rev-vdW-DF2 gives an isolated Cu adatom on clean m-WO3(001) (before reaction with the surface) (remark: the same calculation in r2SCAN+rVV10 missed its lab check) a binding energy relative to the free atom (positive = bound) of 3.14 eV.

DFT-PBEsol predicts that a single Fe adatom on bare RuAl(110) (unreacted with the surface) (remark: the same calculation in r2SCAN+rVV10 missed its lab check) has a binding energy relative to the free atom (positive = bound) of 4.74 eV.